DFT results

Cs5Rb2OCl [Cmc2_1] by r²SCAN+rVV10 → ρλ figure of merit along the worst transport axis 135 ×10⁻¹⁶ Ω m²
Ac2PtZn3 [Pmm2] by DFT (r2SCAN) → ρλ figure of merit along the worst transport axis 23.4 ×10⁻¹⁶ Ω m²
Sc2Zn2Al [Immm] by DFT (r2SCAN) → ρλ figure of merit along the worst transport axis 17.3 ×10⁻¹⁶ Ω m², degree of spin polarization of the current 4 %
Ru5RhAl6 [Cmmm] by DFT (r2SCAN) → ρλ figure of merit along the worst transport axis 8.49 ×10⁻¹⁶ Ω m²